Computed values

[r2SCAN meta-GGA] MgSc3Ni8 in Cm: D(E) averaged from about 0.4 eV below to about 0.4 eV above EF = 0.803 states/eV per atom
[HISS] Hf2MnCo3 in R-3m: D(E) averaged from about 0.4 eV below to about 0.4 eV above EF = 0.374 states/eV per atom, spin polarization ratio near the Fermi energy = 2.14 %, largest atomic spin magnetic moment = 3.524 μ_B